First-principles data

When Zr3C2 (P-3m1) is calculated with DFT-HSE06, the K0 is 149 GPa.

When RbNa2YCl6 (R3) is calculated with DFT-PBEsol, the elastic stiffness coefficient c13 is 11.53 GPa, the elastic stiffness coefficient c33 is 24.59 GPa, the elastic stiffness coefficient c44 is 7.57 GPa, the Poisson's ratio (Voigt–Reuss–Hill average) is 0.327, the longitudinal sound velocity vl (polycrystalline) is 3.182 km s⁻¹ and the polycrystalline transverse sound velocity is 1.614 km s⁻¹.

When SnGe3C2 (P3m1) is calculated with DFT-PBEsol, the lowest q = 0 optical phonon frequency ν_opt (minus sign if imaginary) is 66.01 cm^-1.

When Zr2MoAu (Fm-3m) is calculated with MS2, the mean atomic volume is 19 Å³ per atom.

We ran DFT-r2SCAN on Zn2SeTe (P3m1) and found that its heat of formation is -0.7 eV atom⁻¹.

When CuZn2BS4 (I-4) is calculated with DFT-PBEsol, the elastic stiffness coefficient c33 is 136.2 GPa, the elastic stiffness coefficient c44 is 61.28 GPa, the frequency of the highest optical mode at Γ in the computed cell is 632.4 cm^-1, the Poisson's ratio (Voigt–Reuss–Hill average) is 0.298, the longitudinal sound velocity vl (polycrystalline) is 6.146 km s⁻¹ and the polycrystalline transverse sound velocity is 3.296 km s⁻¹.

When MnTlAl2 (I4/mmm) is calculated with HISS (remark: not the ground state; without LO-TO splitting), the maximum zone-center phonon frequency (no LO-TO splitting) is 214 cm^-1.

We ran DFT-r2SCAN on arsenopyrite-type FeAsTe (uniaxial ε_[010] = -3%, ε⊥ = 0) and found that its strain energy is 15.74 meV per atom and its uniaxial stress (+ tensile, − compressive) is -9.778 GPa.

We ran DFT (LDA) on Ta3Te (Pm-3n) and found that its mean atomic volume is 18 Å³ per atom.

We ran PET-MAD-S 1.6 (machine-learned potential) on CaScPt2Ga2 (P-3m1) and found that its K0 is 81 GPa.

We ran DFT-PBEsol on SrBi2S6 (P-31m) (uniaxial [1-100] strain of +2%) and found that its N(E) within ~0.2 eV of EF is 0.445 states/eV per atom, its strain energy is 0.488 meV per atom and its uniaxial stress (+ tensile, − compressive) is 0.204 GPa.

When Sr2Ni2Si5Ge (Amm2) is calculated with MACE-MPA-0 (machine-learned potential) (remark: without LO-TO splitting), the maximum zone-center phonon frequency (no LO-TO splitting) is 331 cm^-1.